Simulation summary

Cd₃MgTeS₂Se (Pm, No. 6) was studied in DFT-LDA, where its formation energy equals -0.71 eV per atom.
the Mg-Zn-Ga-Al compound Mg₃ZnGa₂Al₃ (P6̄2m, No. 189) was studied in DFT (PBEsol), where its formation energy equals -0.11 eV per atom.